compound  space group  method  gravimetric heat capacity at constant volume (298 K) [kJ/(kg K)]
orthorhombic CdHgTe2  Pmn2_1  r²SCAN+rVV10  0.172
monoclinic CrNa3F6  P2_1/c  r²SCAN+U  0.905
monoclinic C4H5LiO6  P2_1  r²SCAN+rVV10  1.10
orthorhombic perovskite MnNaF3  -  r²SCAN+U  0.824
tetragonal Pr3Si6N11  P4bm  r2SCAN  0.416
trigonal Ac2O3  P-3m1  r2SCAN  0.218
rhombohedral VSc3O6  R-3  r²SCAN+U  0.671
La2TiO5  Pnma  r2SCAN  0.395
(CH6N3)(BF4)  R3m  r²SCAN+rVV10  1.22
rhombohedral TaLiTeO6  R3  r2SCAN  0.397
rhombohedral V2CrGaO6  R3  r²SCAN+U  0.580
orthorhombic AgRb2Br3  Pnma  r²SCAN+rVV10  0.284
monoclinic AuAsO4  C2/c  r2SCAN  0.319
tetragonal ScAuBa2O4  P4/mmm  r2SCAN  0.294
BaGa(BO3)F2  P63/m  r2SCAN  0.475
monoclinic PdHg2Tl2Cl8  C2/m  r²SCAN+rVV10  0.257
rhombohedral VTiO3  R-3  r²SCAN+U  0.639
tetragonal ZnNd2BaO5  I4/mcm  r2SCAN  0.336
rhombohedral Ti2NiMgO6  R3  r²SCAN+U  0.670
tetragonal Bi4Ni4ZrHf2  I-42m  r2SCAN  0.172
monoclinic Mo2InBi3O12  C2/c  r2SCAN  0.314
tetragonal VAg2LiO4  I-4  r2SCAN  0.463
AgInTeS  Cc  r²SCAN+rVV10  0.248
orthorhombic SrBa3O4  Cmmm  r2SCAN  0.330